Calculated properties

With r2SCAN with semicore states, we obtain for an O atom (bonded to 2 In and 1 Ga at 1.81 to 2.37 Å) in amorphous InGaZnO₄ with a low mass density of 4.75 g cm⁻³ (sample 2, generated by quenching, no defect introduced) (remark: such values missed their lab check; a learned potential made the glass) a quadrupole coupling C_Q of ¹⁷O of -4.21 MHz.